Computed values

We ran DFT (PBEsol) on Zn₅S₃TeSe (space group P1, no. 1) and found that its D_calc is 4.895 g cm⁻³, its mean nearest-neighbor separation is 2.364 Å, its average distance d_avg from Se to the 4 nearest atoms is 2.443 Å and its average distance d_avg from Te to the 4 nearest atoms is 2.586 Å.